Computed values

Q: What does PBE give for Rb2Sn4Cl5Br5 (Cm, monoclinic)?
A: The E_f is -1.23 eV per atom.

Task: estimate the PET-OMat-S+D3(BJ) (machine-learned potential) result for a Zn_{Al} center in BAlP2 (P-4m2, tetragonal) (site fraction 1/8).
Answer: substitutional energy 0.60 eV

Q: What does PBE+D3(BJ) give for Hf2ZrNb2S10 (P1, triclinic)?
A: The DOS near EF (about ±0.4 eV) is 0.298 states/eV per atom.

Task: estimate the PBE result for a C_{N} center (site 3 of 3) in γ-triphosphorus pentanitride (Imm2, orthorhombic) (site fraction 1/20).
Answer: M_tot per cell 1 μB and maximum site-projected spin moment 0.573 μB

Task: estimate the r2SCAN result for a copper diselenide(001) slab (Pa-3, cubic) (slab thickness = 12.1 Å).
Answer: DOS near EF (about ±0.2 eV) 0.562 states/eV per atom

Q: What does PBEsol+SOC give for the (11-20) surface of TaNbC2 (P-6m2) (7.4 Å film)?
A: The vacuum work function is 4.18 eV.

Task: estimate the PBEsol+U result for MgZnO2 (P4/mmm).
Answer: mean atomic volume 9.6 Å³ per atom

Q: What does HSE06 give for a MgCd2Te3(11-20) slab (P3m1, trigonal) (slab thickness = 4.6 Å)?
A: The ionization energy is 6.09 eV.

Q: What does LDA give for a GaAlAsSb(11-20) slab (P3m1, trigonal) (slab thickness = 6.2 Å)?
A: The surface formation energy is 0.69 J/m².

Task: estimate the PET-OMAD-S (machine-learned potential) result for a Ta5NbC6(100) slab (C2/m, monoclinic) (slab thickness = 4.7 Å).
Answer: surface formation energy 3.60 J/m²

Q: What does PBEsol give for a V_{Sn}^× center in SnSiO4 (C2221, orthorhombic) (24-atom supercell, referenced to the pure elements) (remark: doubtful: it includes the strain energy of another functional's geometry)?
A: The formation enthalpy is 11.32 eV.

Q: What does PBE give for a V_{Zr}^× center in B2 OsZr (periodic cell with 32 atoms)?
A: The mean outward relaxation of the nearest neighbours around the defect is 0.045 Å and the maximum host-atom displacement is 0.099 Å.